DFT results

| compound | method | remark | Si–V pair migration energy along [1̄11] (W sites) [eV] | Si–V pair migration energy along [25̄7] (W sites) [eV] | energy barrier for Si interstitial or interstitialcy migration along [1̄11] [eV] | energy barrier for Si interstitial or interstitialcy migration along [25̄7] [eV] |
|---|---|---|---|---|---|---|
| grain-boundary diffusion of Si in the bcc W Σ13 (431)[1̄11] symmetric tilt boundary | GGA-PBEsol | the same calculation in r2SCAN missed its lab check | 1.74 | 2.10 | 0.87 | 3.41 |